First-principles data

Crystal	System	Theory	Remark	Relative energy (rutile = 0) [meV per formula unit]
(Zn, F)-codoped TiO2 in the α-PbO2 structure (1 Zn_Ti + 2 F_O in 16 f.u.)	most stable configuration found, fully relaxed cell	r²SCAN+rVV10	this method missed its lab check; these methods wrongly put other TiO2 phases below rutile; the α-PbO2-type cell's phonons weren't tested	-10.8
anatase TiO2 with 1 In for Ti and 1 V for Ti in 16 formula units	lowest arrangement found, stress-free	DFT-PBEsol	the same calculation in r2SCAN+rVV10 missed its lab check; these methods wrongly put other TiO2 phases below rutile	-39.3
anatase polymorph of TiO2 with 1 O-site vacancy and substitution of 2 Ti by In per 24 formula units	most stable configuration found, fully relaxed cell	r²SCAN+rVV10	this method missed its lab check; the rutile cell can't hold a distortion that may lower it; these methods wrongly put other TiO2 phases below rutile	11.5
B-doped anatase TiO2 (3 B substituting for Ti and 1 interstitial B per 16 formula units)	most stable configuration found, fully relaxed cell	DFT (LDA)	the same calculation in r2SCAN+rVV10 missed its lab check; the rutile cell can't hold a distortion that may lower it; these methods wrongly put other TiO2 phases below rutile	44.2
anatase TiO2:La,Sb (1 La and 1 Sb at Ti sites, 16-formula-unit cell)	most stable configuration found, fully relaxed cell	DFT-PBEsol	the same calculation in r2SCAN+rVV10 missed its lab check; the rutile cell is partly reconstructed; the rutile cell can't hold a distortion that may lower it; these methods wrongly put other TiO2 phases below rutile	-39.8
anatase TiO2:Al,P (1 Al and 1 P at Ti sites, 16-formula-unit cell)	most stable configuration found, fully relaxed cell	r²SCAN+rVV10	this method missed its lab check; the rutile cell can't hold a distortion that may lower it; these methods wrongly put other TiO2 phases below rutile	8.6